Relaxed structures from a DFT study of Co on Si's site at the 90° Shockley partial in Si (Fd-3m)

They can include metastable forms and reference structures, such as a clean host or a free molecule. Learned potentials proposed many of the starting structures, and made any amorphous part.

The defect in the dipole's cell (CoSi575, charge -1), relaxed in r2SCAN:
576
Lattice="18.8602 -18.9094 0.0129 21.0645 18.9094 -0.0214 0 0 15.3992" pbc="T T T"
Si 19.633 -16.152 0.031
Si 21.822 -15.353 0.026
Si 15.062 -13.002 0.027
Si 21.733 -12.996 0.017
Si 17.285 -12.206 0.024
Si 23.918 -12.168 0.011
Si 10.549 -9.878 0.025
Si 17.261 -9.839 0.017
Si 23.892 -9.828 0.004
Si 12.783 -9.058 0.005
Si 19.487 -9.052 0.012
Si 19.524 -6.691 0.01
Si 28.323 -5.97 -0.002
Si 8.257 -5.89 0.016
Si 15.071 -5.897 0.006
Si 21.754 -5.899 0.004
Si 28.347 -3.639 -0.002
Si 34.744 -3.572 0.032
Si 8.181 -3.515 0.004
Si 15.172 -3.529 0.003
Si 21.868 -3.54 0.002
Si 30.55 -2.899 0.034
Si 3.67 -2.762 0.029
Si 17.448 -2.753 0.001
Si 17.753 -0.403 0.009
Si 1.068 0.394 0.05
Si 20.273 2.749 0.003
Si 7.339 2.788 0.004
Si 13.747 2.895 0.013
Si 22.527 3.537 0.006
Si 36.204 3.541 0.019
Si 15.957 3.609 0.003
Si 16.015 5.945 0.005
Si 22.625 5.897 0.004
Si 31.611 6.627 0.018
Si 18.226 6.716 0.001
Si 24.873 6.664 0.011
Si 24.895 9.033 0.007
Si 18.242 9.064 0.005
Si 13.842 9.832 0.012
Si 27.132 9.813 0.022
Si 20.452 9.852 0
Si 13.81 12.166 0.037
Si 20.411 12.208 0.002
Si 27.102 12.192 0.007
Si 15.988 12.987 0.007
Si 22.623 12.992 0.002
Si 22.524 15.352 0.004
Si 18.059 16.148 0.012
Si 3.336 -0.402 0.092
Si 36.564 -0.409 0.052
Si 34.284 0.345 0.087
Si 7.627 0.425 0.077
Si 33.987 2.713 0.051
Si 29.404 3.322 0.125
Si 29.389 5.751 0.05
Si 13.353 0.613 0.261
Si 30.665 -0.575 0.366
Si 11.138 0.615 1.255
Si 11.72 -3.427 1.808
Si 10.58 2.867 1.759
Si 18.421 -12.988 1.946
Si 25.022 -12.961 1.923
Si 20.629 -12.196 1.94
Si 13.892 -9.869 1.937
Si 20.601 -9.838 1.934
Si 27.183 -9.821 1.9
Si 16.131 -9.064 1.943
Si 29.399 -9.094 1.919
Si 22.81 -9.036 1.931
Si 29.388 -6.775 1.92
Si 16.169 -6.686 1.942
Si 22.849 -6.683 1.926
Si 9.434 -6.645 1.935
Si 18.417 -5.905 1.935
Si 25.067 -5.893 1.914
Si 11.686 -5.828 1.873
Si 18.528 -3.541 1.936
Si 25.183 -3.537 1.908
Si 33.638 -2.752 1.948
Si 14.059 -2.701 1.907
Si 20.782 -2.749 1.923
Si 27.405 -2.74 1.926
Si 32.938 -0.464 1.917
Si 21.075 -0.399 1.907
Si 28.076 -0.426 1.908
Si 23.357 0.38 1.853
Si 37.677 0.403 1.938
Si 23.65 2.731 1.912
Si 4.072 2.758 1.94
Si 16.973 2.758 1.932
Si 19.201 3.548 1.928
Si 25.953 3.461 1.912
Si 6.224 3.605 1.908
Si 12.714 3.731 1.918
Si 26.005 5.841 1.92
Si 32.718 5.781 1.939
Si 19.3 5.904 1.925
Si 12.735 6.039 1.925
Si 14.948 6.748 1.929
Si 21.526 6.695 1.926
Si 8.34 6.766 1.859
Si 28.274 9.002 1.941
Si 14.946 9.078 1.936
Si 21.554 9.056 1.926
Si 23.781 9.839 1.928
Si 17.144 9.862 1.926
Si 17.098 12.208 1.928
Si 23.75 12.205 1.928
Si 19.294 12.996 1.926
Si 25.976 13.001 1.931
Si 19.188 15.347 1.924
Si 21.378 16.144 1.924
Si 21.055 18.502 1.938
Si 16.312 -16.143 1.958
Si 18.516 -15.346 1.955
Si 13.89 -12.263 1.951
Si 9.432 -9.051 1.95
Si 31.567 -5.981 1.983
Si 31.517 -3.65 2.016
Si 4.827 -3.541 1.956
Si 7.051 -2.71 1.961
Si 14.535 -0.373 2.007
Si 4.47 0.41 2.011
Si 16.755 0.403 1.956
Si 32.699 3.364 1.957
Si 28.27 6.594 1.965
Si 6.785 -0.343 2.112
Si 30.471 2.271 2.058
Co 30.345 -0.011 2.377
Si 11.235 -0.343 3.465
Si 26.663 0.322 3.686
Si 34.259 0.363 3.747
Si 9.469 3.682 3.694
Si 26.096 -9.054 3.832
Si 26.11 -6.721 3.839
Si 12.792 -6.635 3.828
Si 28.324 -6.001 3.843
Si 21.755 -5.898 3.847
Si 28.352 -3.686 3.834
Si 21.872 -3.543 3.839
Si 24.104 -2.752 3.826
Si 10.657 -2.65 3.756
Si 24.399 -0.407 3.779
Si 36.56 -0.406 3.823
Si 20.285 2.749 3.847
Si 33.988 2.723 3.847
Si 13.689 2.783 3.824
Si 22.541 3.533 3.834
Si 22.637 5.898 3.842
Si 9.45 6.008 3.761
Si 18.208 6.694 3.847
Si 24.887 6.668 3.838
Si 11.643 6.776 3.846
Si 18.231 9.047 3.845
Si 24.913 9.047 3.845
Si 11.636 9.097 3.849
Si 20.442 9.84 3.85
Si 20.403 12.197 3.849
Si 27.145 12.24 3.85
Si 15.995 12.998 3.848
Si 22.612 12.983 3.849
Si 22.506 15.341 3.847
Si 18.078 16.155 3.842
Si 19.642 -16.145 3.879
Si 21.829 -15.342 3.876
Si 15.067 -13.008 3.87
Si 21.735 -12.989 3.865
Si 17.289 -12.21 3.869
Si 23.928 -12.189 3.857
Si 10.547 -9.883 3.87
Si 17.266 -9.845 3.862
Si 23.897 -9.843 3.852
Si 19.491 -9.056 3.858
Si 12.774 -9.037 3.853
Si 19.529 -6.695 3.853
Si 15.055 -5.87 3.864
Si 8.32 -5.81 3.868
Si 34.764 -3.56 3.856
Si 15.131 -3.493 3.868
Si 8.307 -3.393 3.858
Si 3.645 -2.77 3.87
Si 17.427 -2.741 3.861
Si 30.448 -2.707 3.905
Si 3.321 -0.408 3.879
Si 17.736 -0.392 3.914
Si 1.084 0.403 3.859
Si 13.435 0.425 3.899
Si 20.012 0.396 3.86
Si 27.038 2.657 3.863
Si 7.294 2.891 3.859
Si 29.392 3.293 3.92
Si 36.21 3.538 3.857
Si 15.905 3.557 3.851
Si 29.384 5.735 3.894
Si 15.993 5.911 3.851
Si 31.607 6.62 3.862
Si 13.846 9.844 3.863
Si 27.155 9.843 3.854
Si 13.818 12.175 3.88
Si 7.699 0.6 4.128
Si 29.911 -0.384 4.547
Si 9.905 0.605 5.127
Si 27.723 -0.577 5.547
Si 10.446 2.849 5.627
Si 11.709 -3.436 5.741
Si 27.321 -2.865 5.748
Si 23.355 0.395 5.725
Si 37.691 0.399 5.741
Si 8.358 6.753 5.71
Si 16.3 -16.151 5.805
Si 18.507 -15.355 5.806
Si 18.414 -12.996 5.797
Si 25.024 -12.943 5.795
Si 13.938 -12.208 5.794
Si 20.622 -12.205 5.792
Si 13.915 -9.832 5.777
Si 20.591 -9.848 5.786
Si 27.197 -9.821 5.751
Si 9.428 -9.056 5.793
Si 22.799 -9.054 5.776
Si 29.402 -9.052 5.782
Si 16.151 -9.047 5.785
Si 9.431 -6.653 5.79
Si 16.184 -6.679 5.778
Si 22.825 -6.706 5.774
Si 29.401 -6.727 5.785
Si 18.43 -5.902 5.776
Si 25.035 -5.93 5.764
Si 31.583 -5.925 5.8
Si 11.679 -5.835 5.766
Si 4.811 -3.557 5.785
Si 25.113 -3.593 5.762
Si 31.551 -3.579 5.803
Si 18.543 -3.542 5.771
Si 33.705 -2.768 5.794
Si 7.021 -2.712 5.775
Si 14.02 -2.696 5.816
Si 20.797 -2.747 5.764
Si 21.102 -0.399 5.766
Si 33.433 -0.406 5.776
Si 4.309 0.405 5.831
Si 16.6 0.408 5.838
Si 23.623 2.746 5.766
Si 4.077 2.771 5.789
Si 16.962 2.752 5.777
Si 19.198 3.54 5.768
Si 25.902 3.503 5.755
Si 32.856 3.501 5.806
Si 6.234 3.63 5.802
Si 12.66 3.584 5.75
Si 12.704 5.93 5.755
Si 19.298 5.901 5.77
Si 25.985 5.871 5.77
Si 32.782 5.875 5.787
Si 28.248 6.621 5.785
Si 14.914 6.705 5.773
Si 21.529 6.685 5.767
Si 14.93 9.048 5.78
Si 21.554 9.047 5.771
Si 28.265 9.018 5.779
Si 17.136 9.834 5.767
Si 23.782 9.827 5.77
Si 17.102 12.18 5.759
Si 23.745 12.193 5.77
Si 19.294 12.992 5.772
Si 25.968 12.986 5.772
Si 19.195 15.349 5.767
Si 21.387 16.146 5.773
Si 21.094 18.511 5.765
Si 6.52 -0.377 5.888
Si 14.274 -0.334 5.943
Si 30.64 2.654 5.902
Si 31.254 0.355 6.265
Si 9.808 -0.375 7.315
Si 26.749 0.337 7.529
Si 10.404 -2.684 7.599
Si 24.444 -0.404 7.631
Si 9.464 3.674 7.586
Si 9.442 5.998 7.636
Si 19.64 -16.15 7.731
Si 21.827 -15.349 7.726
Si 15.072 -12.995 7.725
Si 21.738 -12.991 7.716
Si 17.293 -12.201 7.724
Si 23.923 -12.161 7.711
Si 10.548 -9.868 7.723
Si 17.263 -9.835 7.715
Si 23.9 -9.818 7.703
Si 12.784 -9.053 7.703
Si 19.489 -9.05 7.71
Si 26.107 -9.035 7.677
Si 12.815 -6.667 7.678
Si 19.522 -6.689 7.707
Si 26.13 -6.694 7.687
Si 8.255 -5.888 7.714
Si 15.072 -5.894 7.705
Si 21.75 -5.898 7.699
Si 28.341 -5.923 7.706
Si 28.39 -3.577 7.708
Si 34.8 -3.627 7.69
Si 8.179 -3.514 7.703
Si 15.174 -3.528 7.701
Si 21.859 -3.539 7.697
Si 3.67 -2.764 7.726
Si 17.45 -2.753 7.697
Si 24.093 -2.749 7.682
Si 17.759 -0.403 7.702
Si 36.723 -0.406 7.703
Si 20.004 0.398 7.676
Si 34.516 0.374 7.674
Si 20.272 2.75 7.697
Si 27.024 2.693 7.666
Si 34.017 2.709 7.736
Si 7.338 2.789 7.704
Si 13.75 2.894 7.711
Si 29.335 3.429 7.742
Si 22.525 3.537 7.692
Si 15.96 3.607 7.699
Si 36.224 3.55 7.723
Si 29.361 5.823 7.721
Si 16.017 5.945 7.697
Si 22.624 5.897 7.697
Si 31.608 6.64 7.708
Si 11.647 6.742 7.674
Si 18.228 6.716 7.696
Si 24.872 6.666 7.698
Si 24.893 9.035 7.701
Si 11.642 9.065 7.676
Si 18.243 9.065 7.696
Si 13.841 9.849 7.698
Si 20.455 9.848 7.697
Si 27.131 9.812 7.707
Si 13.812 12.189 7.713
Si 20.414 12.205 7.697
Si 27.1 12.192 7.701
Si 16.014 12.95 7.686
Si 22.625 12.99 7.698
Si 22.524 15.35 7.698
Si 18.097 16.138 7.698
Si 30.601 -2.832 7.813
Si 3.341 -0.403 7.792
Si 1.078 0.395 7.75
Si 7.621 0.424 7.779
Si 13.356 0.611 7.96
Si 31.157 -0.614 8.411
Si 11.14 0.614 8.953
Si 33.339 -0.607 9.435
Si 11.721 -3.424 9.507
Si 10.581 2.865 9.457
Si 18.422 -12.989 9.646
Si 25.021 -12.963 9.622
Si 13.895 -12.256 9.647
Si 20.628 -12.199 9.64
Si 13.892 -9.863 9.636
Si 20.597 -9.842 9.632
Si 27.185 -9.823 9.597
Si 16.132 -9.062 9.642
Si 29.402 -9.1 9.612
Si 9.43 -9.043 9.648
Si 22.805 -9.042 9.629
Si 29.397 -6.781 9.612
Si 16.168 -6.685 9.641
Si 22.834 -6.692 9.624
Si 9.434 -6.639 9.634
Si 18.415 -5.905 9.633
Si 25.048 -5.909 9.612
Si 11.687 -5.824 9.572
Si 25.137 -3.557 9.61
Si 18.522 -3.54 9.634
Si 33.748 -2.9 9.638
Si 27.352 -2.787 9.632
Si 14.062 -2.699 9.606
Si 20.774 -2.749 9.62
Si 21.052 -0.396 9.609
Si 27.586 -0.427 9.561
Si 23.319 0.392 9.559
Si 23.624 2.741 9.614
Si 4.07 2.756 9.642
Si 16.977 2.759 9.63
Si 32.73 3.382 9.647
Si 19.205 3.549 9.628
Si 25.917 3.489 9.613
Si 6.223 3.603 9.608
Si 12.716 3.729 9.615
Si 32.719 5.798 9.632
Si 19.3 5.907 9.625
Si 25.989 5.865 9.622
Si 12.737 6.036 9.621
Si 14.95 6.746 9.619
Si 21.529 6.693 9.626
Si 8.34 6.763 9.557
Si 28.265 9.026 9.639
Si 14.949 9.076 9.62
Si 21.554 9.055 9.627
Si 23.782 9.837 9.628
Si 17.15 9.852 9.624
Si 17.11 12.194 9.625
Si 23.748 12.204 9.629
Si 19.303 12.989 9.625
Si 25.975 12.995 9.632
Si 19.202 15.34 9.623
Si 21.388 16.141 9.626
Si 21.075 18.501 9.649
Si 16.322 -16.145 9.66
Si 18.522 -15.346 9.657
Si 31.591 -6.02 9.692
Si 31.577 -3.701 9.73
Si 4.823 -3.544 9.657
Si 7.048 -2.712 9.662
Si 14.543 -0.371 9.706
Si 4.459 0.407 9.72
Si 16.766 0.403 9.655
Si 37.707 0.404 9.652
Si 30.377 2.651 9.728
Si 28.25 6.63 9.657
Si 6.778 -0.345 9.816
Si 29.771 0.35 9.981
Si 11.238 -0.342 11.163
Si 34.254 0.336 11.444
Si 9.468 3.678 11.393
Si 26.085 -9.076 11.529
Si 26.086 -6.75 11.535
Si 12.793 -6.632 11.528
Si 28.3 -6.052 11.531
Si 21.744 -5.904 11.548
Si 28.318 -3.747 11.533
Si 21.85 -3.548 11.542
Si 24.074 -2.759 11.532
Si 10.658 -2.65 11.455
Si 24.301 -0.403 11.518
Si 36.556 -0.415 11.522
Si 26.518 0.365 11.474
Si 13.69 2.785 11.523
Si 22.538 3.535 11.549
Si 15.908 3.559 11.55
Si 15.993 5.913 11.548
Si 22.635 5.899 11.55
Si 9.449 6.003 11.458
Si 11.642 6.767 11.542
Si 11.637 9.085 11.543
Si 18.098 16.147 11.549
Si 19.638 -16.151 11.585
Si 21.825 -15.348 11.579
Si 15.061 -13.012 11.569
Si 21.729 -12.997 11.566
Si 17.285 -12.215 11.568
Si 23.921 -12.2 11.556
Si 10.547 -9.873 11.569
Si 23.886 -9.857 11.55
Si 17.261 -9.85 11.562
Si 19.486 -9.061 11.557
Si 12.775 -9.032 11.553
Si 19.521 -6.7 11.553
Si 15.056 -5.869 11.565
Si 8.319 -5.809 11.57
Si 34.809 -3.612 11.59
Si 15.133 -3.491 11.569
Si 8.306 -3.393 11.559
Si 30.455 -2.891 11.649
Si 3.642 -2.773 11.576
Si 17.429 -2.74 11.564
Si 3.308 -0.412 11.595
Si 17.74 -0.39 11.622
Si 1.065 0.395 11.589
Si 13.438 0.426 11.598
Si 20.017 0.397 11.578
Si 26.986 2.695 11.573
Si 33.981 2.704 11.55
Si 20.284 2.751 11.554
Si 7.294 2.888 11.558
Si 36.204 3.53 11.552
Si 29.353 5.825 11.613
Si 31.607 6.632 11.564
Si 18.209 6.696 11.551
Si 24.885 6.672 11.553
Si 18.23 9.05 11.553
Si 24.911 9.049 11.552
Si 13.856 9.807 11.559
Si 20.442 9.84 11.553
Si 27.154 9.842 11.566
Si 13.841 12.125 11.579
Si 20.401 12.197 11.556
Si 27.144 12.239 11.555
Si 16.014 12.957 11.563
Si 22.611 12.982 11.554
Si 22.502 15.34 11.556
Si 29.316 3.434 11.667
Si 7.699 0.597 11.828
Si 29.865 -0.65 12.126
Si 9.907 0.604 12.825
Si 27.701 -0.626 13.219
Si 10.446 2.849 13.327
Si 27.19 -9.836 13.45
Si 11.71 -3.436 13.441
Si 27.291 -2.912 13.439
Si 8.354 6.741 13.408
Si 16.282 -16.158 13.508
Si 18.494 -15.364 13.505
Si 18.405 -13.004 13.498
Si 25.02 -12.95 13.495
Si 13.936 -12.209 13.493
Si 20.615 -12.213 13.492
Si 20.583 -9.857 13.485
Si 13.914 -9.833 13.476
Si 9.429 -9.057 13.499
Si 22.791 -9.064 13.475
Si 29.396 -9.077 13.478
Si 16.15 -9.048 13.485
Si 29.39 -6.759 13.476
Si 9.432 -6.653 13.491
Si 16.183 -6.68 13.479
Si 22.813 -6.718 13.473
Si 31.595 -6.024 13.504
Si 18.429 -5.903 13.479
Si 25.022 -5.949 13.461
Si 11.68 -5.835 13.467
Si 31.566 -3.709 13.511
Si 4.811 -3.558 13.489
Si 25.083 -3.613 13.459
Si 18.541 -3.543 13.476
Si 33.68 -2.793 13.484
Si 7.021 -2.714 13.476
Si 14.02 -2.695 13.517
Si 20.794 -2.748 13.475
Si 21.102 -0.4 13.497
Si 33.382 -0.434 13.473
Si 4.311 0.402 13.535
Si 16.598 0.411 13.542
Si 23.357 0.392 13.494
Si 37.606 0.383 13.488
Si 23.624 2.744 13.484
Si 4.075 2.768 13.49
Si 16.96 2.755 13.48
Si 19.197 3.541 13.475
Si 25.903 3.501 13.5
Si 32.849 3.504 13.503
Si 6.233 3.624 13.502
Si 12.66 3.584 13.45
Si 12.703 5.93 13.456
Si 19.297 5.902 13.475
Si 25.986 5.87 13.488
Si 32.78 5.877 13.487
Si 28.248 6.624 13.537
Si 14.916 6.698 13.477
Si 21.527 6.686 13.474
Si 14.933 9.038 13.489
Si 21.553 9.048 13.475
Si 28.264 9.02 13.501
Si 17.135 9.835 13.482
Si 23.781 9.828 13.477
Si 17.099 12.183 13.492
Si 23.745 12.194 13.475
Si 19.289 12.996 13.481
Si 25.968 12.985 13.477
Si 19.187 15.354 13.489
Si 21.38 16.146 13.486
Si 21.041 18.506 13.492
Si 6.522 -0.378 13.59
Si 14.273 -0.333 13.645
Si 30.615 2.696 13.567
Si 31.18 0.382 13.7
Si 9.812 -0.375 15.012
Si 10.406 -2.684 15.299
Si 26.924 0.273 15.328
Si 9.464 3.674 15.286
Si 9.44 5.997 15.337
Si 26.098 -9.052 15.376
Si 12.814 -6.671 15.378
Si 26.113 -6.716 15.385
Si 24.105 -2.75 15.392
Si 24.544 -0.42 15.36
Si 19.996 0.398 15.392
Si 27.08 2.648 15.373
Si 11.645 6.741 15.376
Si 11.638 9.064 15.381
